Calculated properties

Q: What does HSE06 give for Ta on Si's site in 3C-SiC in F-43m (in its lowest form at each charge) (remark: not checked against measurements)?
A: The E_f(strained) − E_f(unstrained) for q = +1 at EF = E_VBM, hydrostatic ΔV/V0 = -1.5% is 163 meV, the E_f(strained) − E_f(unstrained) for q = +1 at EF = E_VBM, hydrostatic ΔV/V0 = +1.5% is -157 meV, the change in defect formation energy at -2% biaxial strain in the (001) plane for charge state +1, with the Fermi level at the VBM is 358 meV, the change in defect formation energy at +2% biaxial strain in the (001) plane for charge state +1, with the Fermi level at the VBM is -141 meV, the ΔEf (q = +1, EF = E_VBM) at -1% strain under uniaxial stress along [110] is 141 meV and the ΔEf (q = +1, EF = E_VBM) at +1% strain under uniaxial stress along [110] is -38 meV.